First-principles data

Crystal, Case, Method, Remark, "EB(O 1s) (adsorbate-free surface E_vac = 0, calibrated to one experimental line) [eV]", O 1s CLS relative to the substrate component [eV], ΔBE_final(O 1s) vs. substrate peak [eV]
"aminated m-HfO2(001) (3.8 μ-NH2 nm⁻², 3.8 μ-OH nm⁻²)", "O atom (bonded to C) of intact adsorbed CO, surface concentration Γ = 0.95 nm⁻²", r2SCAN ΔSCF on r2SCAN+rVV10 geometries, "its lab check passed, but had no case like this; the surface is metastable, as it has a lower form; less sure, as electrons probably drifted into a level that the hole pulls down", 539.73, 5.02, 1.09